Calculated properties

Sc4CS3 in Cmmm, #65; r2SCAN meta-GGA; mass per unit volume 3.618 g/cm^3; mean nearest-neighbour distance 2.441 Å; length of lattice vector a 7.285 Å; b-axis lattice constant 10.20 Å; lattice constant c 3.557 Å; average bond length from S to its 6 closest atoms 2.623 Å